[DFT-HSE06] (112̄0)-oriented NaTl₂CrCl₆ surface in P3̄m1, No. 164, 13.8 Å thick film: magnetization M = 0.3 μB per atom
[DFT-PBEsol] Sc₄Mn₄PbSi₃ in I4mm, No. 107: magnetization M = 0.7 μB per atom
[r2SCAN+D3(BJ)] VSn₄Se₁₀ in C2/m, No. 12, two-dimensional (2D) nanosheet, 2-layer slab (remark: doubtful: the cells may differ in a second way, such as a distortion that only some of them made, so their differences needn't come from the stated change): magnetization M = 0.1 μB per atom
[DFT-HSE06] TbB₆ (terbium hexaboride) in Pm3̄m, No. 221, (111) slab, 7.1 Å thick film (remark: doubtful: the cells may be in different spin or electronic states, so their differences needn't come from the stated change): magnetization M = 0.9 μB per atom
[DFT-HSE06] IrCo₂Pt in P4/nmm, No. 129 (remark: doubtful: the result may owe much to the strain of another method's geometry): magnetization M = 1.4 μB per atom
[DFT-PBEsol] CoMnVS4 in Cm: magnetization M = 0.2 μB per atom
[DFT-PBEsol] (010)-oriented TlNi₃O₆ surface in C2/m, No. 12, 8.4 Å thick film: magnetization M = 0.1 μB per atom
[DFT-r2SCAN] Mn₄Co₃Ni in I4/mmm, No. 139: magnetization M = 2.1 μB per atom